Simulation summary

| crystal | case | theory | remark | ΔE$_r$ averaged over coverage from 0 to this value [eV] |
|---|---|---|---|---|
| clean Mo(110) surface after uptake of 28.6 F atoms/nm² | reaction HF(g) → F(surface) + 1/2 H2(g), A = 0.84 nm² per surface cell | rev-vdW-DF2//r2SCAN+rVV10 | r2SCAN+rVV10 missed its lab check; a rebuilt layer, which a real surface needn't reach | -0.69 |